Relaxed structures from a DFT study of a neutral Si atom on As's site in clean GaAs(111)B-2×2

They can include metastable forms and reference structures, such as a clean host or a free molecule. Learned potentials proposed many of the starting structures, and made any amorphous part.

A slab (As71Ga60H18Si), relaxed in r2SCAN+rVV10 with the first 45 atoms held:
150
Lattice="13.834 0 0 6.917 11.9806 0 0 0 32.5" pbc="T T F"
H 12.394 0.087 6
H 0.795 1.204 6
H 7.562 2.704 6
H 5.477 4.08 6
H 7.712 5.197 6
H 14.479 6.697 6
H 12.394 8.073 6
H 14.628 9.191 6
H 7.562 10.691 6
As 0 0 6.51
As 6.917 3.994 6.51
As 13.834 7.987 6.51
H 6.917 0 7.4
H 3.458 1.997 7.4
H 10.375 1.997 7.4
H 13.834 3.994 7.4
H 3.459 5.99 7.4
H 10.376 5.99 7.4
H 6.917 7.987 7.4
H 10.376 9.984 7.4
H 17.293 9.984 7.4
Ga 0 0 8.97
Ga 6.917 0 8.97
Ga 3.458 1.997 8.97
Ga 10.375 1.997 8.97
Ga 6.917 3.994 8.97
Ga 13.834 3.994 8.97
Ga 3.459 5.99 8.97
Ga 10.376 5.99 8.97
Ga 6.917 7.987 8.97
Ga 13.834 7.987 8.97
Ga 10.376 9.984 8.97
Ga 17.293 9.984 8.97
As 2.306 0 9.785
As 9.223 0 9.785
As 5.764 1.997 9.785
As 12.681 1.997 9.785
As 2.306 3.994 9.785
As 9.223 3.994 9.785
As 5.764 5.99 9.785
As 12.681 5.99 9.785
As 9.223 7.987 9.785
As 16.14 7.987 9.785
As 5.764 9.984 9.785
As 12.681 9.984 9.785
Ga 5.782 2.012 12.23
Ga 12.701 1.975 12.231
Ga 9.199 3.994 12.239
Ga 16.135 3.991 12.205
Ga 5.788 5.982 12.231
Ga 12.698 6.005 12.23
Ga 9.206 7.986 12.205
Ga 16.122 7.983 12.24
Ga 5.79 9.984 12.233
Ga 12.699 9.965 12.231
Ga 9.199 11.973 12.24
Ga 16.136 11.975 12.205
As 4.617 0.002 13.02
As 4.606 3.998 13.019
As 11.532 3.993 13.019
As 11.516 7.988 13.019
As 18.441 7.987 13.028
As 18.44 11.976 13.019
As 1.157 2.005 13.073
As 8.074 1.988 13.07
As 8.076 5.996 13.08
As 14.988 5.98 13.072
As 8.077 9.982 13.081
As 14.991 9.992 13.073
Ga 4.617 3.992 15.443
Ga 11.528 7.982 15.442
Ga 18.456 11.962 15.441
Ga 1.149 1.992 15.522
Ga 8.071 1.986 15.518
Ga 11.538 3.988 15.483
Ga 14.986 5.97 15.52
Ga 8.036 6.051 15.533
Ga 4.697 7.967 15.503
Ga 8.046 9.901 15.538
Ga 14.994 9.985 15.522
Ga 11.547 11.972 15.486
As 3.475 2.012 16.285
As 10.393 1.976 16.285
As 6.9 4.002 16.289
As 3.469 5.979 16.279
As 10.38 6.005 16.28
As 13.81 7.985 16.294
As 10.39 9.974 16.278
As 17.313 9.987 16.281
As 20.736 11.97 16.289
As 6.918 0.003 16.37
As 13.824 3.99 16.37
Si 6.909 7.992 16.379
Ga 10.409 1.946 18.727
Ga 3.49 2.032 18.726
Ga 6.854 3.998 18.726
Ga 3.507 5.932 18.719
Ga 10.405 6.044 18.72
Ga 13.786 7.981 18.732
Ga 10.409 9.917 18.719
Ga 17.342 10.025 18.721
Ga 20.69 11.962 18.727
Ga 13.833 3.986 18.84
Ga 6.917 7.978 18.765
Ga 13.836 11.975 18.84
As 9.222 3.995 19.32
As 16.15 7.981 19.321
As 9.223 11.968 19.321
As 2.323 3.989 19.644
As 16.159 11.975 19.645
As 5.76 2.007 19.654
As 12.677 1.978 19.655
As 5.766 5.987 19.667
As 12.675 5.999 19.654
As 9.224 7.984 19.656
As 5.767 9.979 19.669
As 12.677 9.968 19.654
Ga 9.224 3.993 21.687
Ga 16.149 7.983 21.688
Ga 9.223 11.971 21.688
Ga 12.588 1.828 22.14
Ga 5.671 2.153 22.139
Ga 2.496 3.985 22.132
Ga 5.668 5.813 22.141
Ga 12.592 6.149 22.139
Ga 9.423 7.981 22.133
Ga 12.592 9.815 22.139
Ga 19.505 10.146 22.143
Ga 16.332 11.976 22.133
As 1.199 1.914 22.694
As 8.117 2.069 22.692
As 11.443 3.989 22.695
As 8.116 5.911 22.7
As 15.036 6.061 22.693
As 18.363 7.98 22.704
As 15.036 9.902 22.695
As 8.117 10.052 22.701
As 11.442 11.974 22.696
As 11.526 0 23.324
As 4.608 3.982 23.323
As 11.536 7.982 23.322
As 1.594 1.239 25.014
As 8.511 2.742 25.012
As 10.662 3.984 25.014
As 8.512 5.225 25.016
As 15.42 6.738 25.013
As 17.571 7.979 25.02
As 15.422 9.222 25.014
As 8.512 10.736 25.017
As 10.662 11.979 25.015
